Task: estimate the r²SCAN result for ZnMnSe2 (R3m).
Answer: E<sub>f</sub> -0.88 eV atom⁻¹